Crystal & Space group & Method & Result \\
\hline
K$_{2}$TlAsBr$_{6}$ & R3 & r2SCAN+rVV10 & hole mass (in the ab plane) 0.28 m_e; hole mass (along c) 0.34 m_e \\
ordered KI$_{0.5}$Cl$_{0.5}$ & R-3m & r2SCAN shifted to the HSE06 gap + spin-orbit coupling & onset of direct absorption at 1 per μm 4.88 eV; calculated onset above band gap 0.30 eV; onset of direct absorption at 10 per μm 6.08 eV; direct absorption at 589 nm 0.00 per μm; efficiency of an ideal solar cell 0.5 μm thick by direct absorption 0.0 % \\
Ca3ZnAl3Si2 & P-62m & r2SCAN meta-GGA & plasma frequency 3.21 eV; rms Fermi velocity 4.92 ×10⁵ m/s; resistivity times mean free path 25.0 ×10⁻¹⁶ Ω m²; lowest plasma frequency 2.99 eV; highest plasma frequency 3.32 eV; resistivity times mean free path along best axis 24.3 ×10⁻¹⁶ Ω m² \\
Sr4Zn3In & I4/mmm & r2SCAN meta-GGA & unscreened plasma energy of free electrons 3.92 eV; least unscreened plasma energy over polarisations 3.86 eV; lowest plasmon 9.49 eV; plasmonic quality −ε1/ε2 at 633 nm 0.56; sunlight absorbed by an opaque piece 33 %; daylight through a 10 nm film 36 % \\
intermetallic Mg$_{6}$AgGa & I4/mmm & r2SCAN meta-GGA & field gradient Vzz (Ag) 0.73 ×10²¹ V/m²; field gradient's asymmetry (Ag) 0.00; field gradient Vzz (Ga) -0.66 ×10²¹ V/m²; field gradient's asymmetry (Ga) 0.00; quadrupole coupling size (Ga) 2.74 MHz; highest NQR line (Ga) 1.37 MHz \\
intermetallic Ca$_{2}$Zn & I4/mmm & r2SCAN meta-GGA & nearest neighbours (Ca–Zn) 3.16 Å \\
intermetallic BaAuGa$_{3}$ & I4mm & r2SCAN meta-GGA & elastic constant (C11) 100 GPa; elastic constant (C12) 33.3 GPa; elastic constant (C13) 49.9 GPa; elastic constant (C33) 95.4 GPa; elastic constant (C44) 39.8 GPa; elastic constant (C66) 29.3 GPa \\
intermetallic ZrIrPt$_{2}$ & P4/mmm & r2SCAN meta-GGA & reflectance (450 nm) 60 %; reflectance (550 nm) 51 %; reflectance (633 nm) 51 %; reflectance (650 nm) 52 % \\
intermetallic Au$_{8}$Zn$_{5}$Ga & I-4 & r2SCAN meta-GGA & interband ε2 (3 eV) 3.9; interband ε2 (5 eV) 4.8 \\
intermetallic YCd$_{3}$ & Cmcm & r2SCAN meta-GGA & interband ε2 (3 eV) 11; interband ε2 (5 eV) 6.9 \\
yttrium tantalum sulfide YTaS$_{4}$ & C2/c & r2SCAN+rVV10 shifted to the HSE06 gap & refractive index at 589 nm (along b) 2.90; refractive index at 589 nm (perpendicular to the ab plane) 2.92; refractive index at 589 nm (along a) 3.23 \\
Th$_{2}$N$_{3}$H & P3m1 & r2SCAN meta-GGA & distance to the next valence band 0.60 eV \\